{"formula": "SrZnO2", "sg": "Pnma", "case": "gap: HSE06, wavelength: 589, thickness: 500", "xc": "r²SCAN", "theoretical E_P at the smallest direct gap [eV]": 1.69}
{"formula": "HgCd2Te3", "sg": "Cc", "xc": "HSE06", "theoretical lowest direct bandgap [eV]": 0.95, "theoretical E_gap with SO coupling [eV]": 0.65}
{"formula": "Li2BaTa2O7", "sg": "I4/mmm", "xc": "r²SCAN+rVV10", "mean atomic volume [Å^3/atom]": 12}
{"formula": "RuGa2", "sg": "Fddd", "xc": "r²SCAN+rVV10", "bulk modulus K [GPa]": 186}
{"formula": "CsBiF6", "sg": "R-3", "xc": "r²SCAN", "ε_STH − ε_VBM [eV]": 3.76, "E_ST(h⁺) [eV]": 1.543}
{"formula": "Ni3SiH", "sg": "Pm-3m", "xc": "r²SCAN", "calculated density [g/cm^3]": 7.72, "crystal binding energy relative to isolated atoms [eV/atom]": 4.50, "DOS at the Fermi level [per eV per atom]": 0.719}
{"formula": "BiTiNbO6", "sg": "Pna21", "xc": "r²SCAN", "bulk modulus K [GPa]": 138}
{"formula": "scheelite-type PbWO4 (101) surface", "sg": "I41/a", "xc": "r²SCAN", "E_vac − E_VBM [eV]": 6.2}